Calculated properties

beta-Ga2O3 (C2/m), Ge on Ga's site next to interstitial O, charge 0, spin 1/2, on the Ga site with 4 O at a mean 1.84 Å, about C1 symmetry, nucleus: Ga with 6 O at 1.94 to 2.10 Å, 2.9 Å from the atom with the most spin by r2SCAN on HSE06 geometries (remark: this charge is never the stable one; the isotropic part lacks core polarization; in a test radical the isotropic part was over 25% off the all-electron value) → Fermi contact term for ⁶⁹Ga -26.7 MHz, dipolar hyperfine coupling T(⁶⁹Ga) (A∥ = A_iso + 2T) -0.67 MHz
reaction Ru(CH2CHCHCH2)(PhEt)(g) + 26/3 O3(g) → Ru(s) + 12 CO2(g) + 6 H2(g) + 2 H2O(g), PhEt: ethylbenzene by rev-vdW-DF2 (remark: this method missed its lab check, putting depositions too far uphill) → electronic energy change of the reaction, ΔE -63.71 eV, thermodynamic driving force as ΔG of reaction at 200 °C, each gas at 1 bar -70.72 eV, thermodynamic driving force as ΔG of reaction at 300 °C, each gas at 1 bar -72.04 eV, thermodynamic driving force as ΔG of reaction at 400 °C, each gas at 1 bar -73.36 eV
W(CH3)(CH)* → W(CH3)* + CH* on W(110) by harmonic transition-state theory on r2SCAN+rVV10//rev-vdW-DF2 (remark: the same calculation in rev-vdW-DF2 missed its lab check on barriers) → log₁₀ of the forward rate constant kf (s⁻¹) at 200 °C 4.5, log₁₀ of the forward rate constant kf (s⁻¹) at 300 °C 6.2, log₁₀ of the forward rate constant kf (s⁻¹) at 400 °C 7.5, log₁₀(k_−1/s⁻¹), reverse step, per site with θ = 1 for each reacting adsorbate, T = 300 °C 5.3
gas-phase dissociation Co(vtms)(CO)2(NO) → Co(vtms)(CO)(NO) + CO, vtms: vinyltrimethylsilane by ωB97M-V//ωB97X-D3(BJ) (remark: not checked against measurements; spin-contaminated) → ΔE_diss(0 K) 0.81 eV
TaB2 (P6/mmm), Ag diffusion by exchange with a vacancy, occupying the Ta lattice site, associated with a missing Ta atom by r²SCAN → q_Bader(Ag) at the transition state 0.08 e, magnetic moment of Ag at the transition state 0 Bohr magnetons, V_rel (saddle point) 6.5 Å^3, d_min(Ag-B) at the TS 2.21 Å, d_min(Ag-Ta) at the TS 2.64 Å
Ca-doped, O-deficient tetragonal HfO2 (P42/nmc) with Ca on 6.25% of cation sites and compensating vacancies on 3.12% of O sites, epitaxially strained to the (001) plane of the polar phase at -2% biaxial strain, in its own lowest-energy orientation, single Hf30Ca2O62 SQS by HSE06 on r2SCAN+rVV10 geometries (remark: not checked against measurements; the tetragonal cell is distorted, and is tetragonal only on average) → highest occupied electronic level measured from that of the polar Pca2_1 film, with energies lined up at the anions 0.12 eV, conduction band edge relative to that of the polar Pca21 film, with levels aligned at the anions 0.64 eV
interstitial O near the interface of orthorhombic HfO2(100) on amorphous SiO2, 0.1 Å into the orthorhombic HfO2 from interface 1, bonded to 1 Hf + 1 O at charge +1, bonded to 1 Hf + 1 Si at charge -2 by HISS (remark: one site in one model; a metastable level in HSE06; the same calculation in HSE06 missed its lab check) → trap level Et(0/-1) referenced to EV of orthorhombic HfO2 3.44 eV, trap level Et(-1/-2) referenced to EV of orthorhombic HfO2 2.17 eV
the reaction NiCp2(g) + H2(g) → Ni(s) + 2 CpH(g) by CCSD(T) with measured sublimation enthalpies → enthalpy change of the reaction at 298 K -0.12 eV
CH3CHCHNCH3 on the θ-CuAl2(101) surface terminated by Al and Cu by rev-vdW-DF2 → net Bader charge of the adsorbate -0.75 e, Δφ on adsorption at 1.41 nm² per adsorbate -0.39 eV, harmonic ν_max of the adsorbate 3009 cm⁻¹
shorted capacitor of tetragonal (P4mm) PbTiO3 (001) on SrO-ended SrRuO3(001) and under Au(001), thickness 17 cation planes, TiO2 ending, SrRuO3 (cubic perovskite) and Au (fcc) strained to fit the film, abrupt monodomain, downward polarization by r2SCAN+rVV10 (remark: not checked against measurements) → average out-of-plane polar cation–anion displacement in the bulk 0.41 Å
amorphous ternary oxide containing gallium and zinc in a mole ratio of 2 to 1, Ga atom (bonded to 4 O at 1.82 to 1.90 Å) (the 3rd highest in coupling of 4 such), defect-free quenched configuration #7 by r2SCAN with semicore states (remark: such values missed their lab check; a learned potential made the glass) → ⁷¹Ga quadrupolar coupling constant C_Q 14.1 MHz
pristine Mo(110), ordered monolayer of the phosphonic acid C7H9O3P (R-PO(OH)2 → RPO3H* + ½ H2, R = benzyl), coverage 4.77 molecules nm⁻², 2 per surface cell by optB88-vdW on rev-vdW-DF2 geometries (remark: this kind of calculation missed its lab check; such changes were mostly too negative; noisy by about 0.05 eV) → WF shift vs. uncoated substrate -2.31 eV